Calculated properties

PBEsol ΔSCF on r2SCAN+rVV10 geometries run on bare GaN(10-10) surface, surface Ga atom (bonded to 3 N, and to N of the adsorbate; level with the adsorbate-free surface's top heavy atom; Ga-N 1.86 to 2.00 Å, Ga-adsorbate N 2.15 Å) beside the adsorbed product of the step NH3 → NH2* + H* (NH3 dissociates at a bond to H), adsorbate coverage of 1.01 per nm² (remark: its lab check passed, but had no case like this; its calibration, in a metal, may not carry over; the product may have lower forms) finished: Ga 2p3/2 binding energy (referenced to the vacuum level of the adsorbate-free surface, calibrated to one measured line) = 1121.79 eV